Calculations on rhombohedral Ni3C with HSE06 yield a lowest Γ-point phonon frequency excluding acoustic modes (imaginary reported as negative) of 137.2 1/cm. Calculations on Zr4Mo (space group C2/m) with r²SCAN yield a volume of 21.4 Å³ per atom.